DFT results

Crystal & System & Theory & Remark & Solute segregation energy to the lowest-energy site from a substitutional site in bulk Rh (negative if bound) [eV] \\
\hline
P at the Rh Σ3 (111)[1-10] symmetric tilt GB (fcc) & areal solute density 1/0.75 nm⁻² & RPBE & the same calculation in r2SCAN missed its lab check & -0.07 \\